Crystal & Symmetry & Case & Functional & Result \\
\hline
Bi$_{3}$SbTe$_{6}$ & R3m & -0.5% isotropic strain within the (0001) plane & GFN1-xTB (tight binding) & average volume per atom 30.1 Å³ per atom \\
HfSiC$_{2}$ & P6$_{3}$mc & - & PBE+SOC & hole effective mass (harmonic mean over directions) 0.421 m0 \\
AuScZn$_{2}$ & Fm-3m & - & PBE & mean density of states in a window of roughly ±0.2 eV centred on E$_{F}$ 0.328 states/eV per atom; mean Fermi velocity ⟨v$_{F}$⟩ 6.477 10⁵ m/s \\
Ga$_{3}$AlSb$_{4}$ & Cm & +1.2% isotropic strain within the (001) plane & PBEsol+D3(BJ) & strain energy 2.512 meV atom⁻¹; average of the two in-plane principal stresses (tension taken as positive) 1.161 GPa \\